{"compound": "Sc2SnO2", "space_group": "I4/mmm", "system": "(100) surface, 7.1 Å film", "method": "GGA-PBEsol", "nearest-neighbor distance averaged over all atoms [Å]": 2.167, "separation of the film's two opposite outermost atomic planes [Å]": 5.686, "separation of the closest pair of atoms [Å]": 1.930}
{"compound": "rhombohedral Pd6Ca2Si", "space_group": "R-3m, #166", "system": "silicon-site germanium, substitution level 1/4", "method": "HSE", "energy of substitution [eV]": 0.8}
{"compound": "monoclinic FeGaCu2S4", "space_group": "C2, #5", "method": "r²SCAN", "density [g/cc]": 4.282, "nearest-neighbor distance averaged over all atoms [Å]": 2.287, "Fe–neighbour distance averaged over the 4 closest atoms [Å]": 2.287}
{"compound": "triclinic Ga3In5Se7S", "space_group": "P1, #1", "method": "HSE06+D3(BJ)", "calculated max. energy gap near E_F [eV]": 1.372, "calculated gap between the highest occupied and lowest unoccupied levels [eV]": 1.372}
{"compound": "tetragonal Ru2CsAs2", "space_group": "I4/mmm, #139", "system": "neutral ruthenium self-interstitial, 25-atom simulation cell", "method": "r²SCAN", "DOS within ~0.4 eV of E_F [states/eV per atom]": 0.786}
{"compound": "orthorhombic ZnMgTe2", "space_group": "Pna2_1, #33", "system": "(010) surface, 17.7 Å thick", "method": "HSE", "IP [eV]": 6.0}
{"compound": "tetragonal Al2Pd5La", "space_group": "I4/mmm, #139", "system": "(100) surface, 8.3 Å thick", "method": "HSE", "work function φ [eV]": 4.0}
{"compound": "AgHg2InTe4", "space_group": "I-42m", "system": "Li substituting for Hg, 1 in 8", "method": "LDA", "remark": "doubtful: it includes the strain energy of another functional's geometry", "energy of substitution [eV]": -1.0}